We ran HSE06 on NaAg2AlF6 (space group Fm-3m, #225) and found that its electron effective mass m* is 0.51 m0.

When Ti4Nb4Mo4CoCu3 (space group P-43m) is calculated with HSE06, the net magnetic moment μ is 0.1 μB per atom.

We ran HSE06 on rock-salt InSb (space group Fm-3m) (at 1 GPa) and found that its average DOS within approximately ±0.2 eV of the Fermi level is 0.529 states/eV per atom and its ⟨vF⟩ is 11.46 10⁵ m/s.

We ran DSH on InAl4As4Sb (space group I-4m2, #119) and found that its calculated min. direct gap is 1.735 eV and its median energy of optical excitations is 4.873 eV.

We ran PBEsol on La4Ti3O12 (space group R-3, #148) (+1.8% shear strain between [11-20] and [1-100]) and found that its orientationally averaged effective hole mass (harmonic average) is 1.241 m0, its total energy per atom referenced to zero strain is 1.113 meV atom⁻¹ and its shear stress τ is 1.639 GPa.

When Zr3Pd3Al2Ga (space group Amm2, #38) is calculated with PBEsol, the average volume per atom is 17 Å³ per atom.

We ran OFR2 on TiNb3CN3 (space group P3m1) and found that its average DOS within approximately ±0.2 eV of the Fermi level is 0.433 states/eV per atom.

When RbYbSe2 (space group P63/mmc, #194) is calculated with ωB97X (remark: 4f levels left out), the calculated bandgap energy is 7.3 eV.